Computed values

## ZrNb₂Al₄ (I4/mmm)
DFT (r2SCAN) results
maximum ρλ over the transport axes: 54.5 ×10⁻¹⁶ Ω m²

## La₄CoAg₃ (P4/mmm)
DFT (r2SCAN) results
maximum ρλ over the transport axes: 25.7 ×10⁻¹⁶ Ω m²

## AgAl₃(BO₃)₄ (R32)
DFT (r2SCAN) results
maximum ρλ over the transport axes: 310 ×10⁻¹⁶ Ω m²
spin polarization P of the electric current: -100 %

## CrTa3Se6 (P6322)
DFT (r2SCAN) results
maximum ρλ over the transport axes: 78.4 ×10⁻¹⁶ Ω m²
spin polarization P of the electric current: 46 %

## GeTeSe (C2/m)
r²SCAN+rVV10 results
maximum ρλ over the transport axes: 67.9 ×10⁻¹⁶ Ω m²

## YSc₃Zn₂ (Pmc2₁)
DFT (r2SCAN) results
maximum ρλ over the transport axes: 57.9 ×10⁻¹⁶ Ω m²

## SrNi₅Sb₃ (Cmcm)
DFT (r2SCAN) results
maximum ρλ over the transport axes: 32.8 ×10⁻¹⁶ Ω m²

## ZrPd₂Zn₃ (P6/mmm)
DFT (r2SCAN) results
maximum ρλ over the transport axes: 15.1 ×10⁻¹⁶ Ω m²